Within r2SCAN meta-GGA, Sc substituting for Al at the asymmetric 35.4° grain boundary (1 -4 1)/(-11 -4 5) (Σ27) in L12 Al3Sc (lowest-energy configuration found, 3.76 antisites/nm²) (remark: not checked against measurements) is found to have an average segregation energy per antisite atom relative to a substitutional site in bulk Al₃Sc (negative if bound) of -1.30 eV.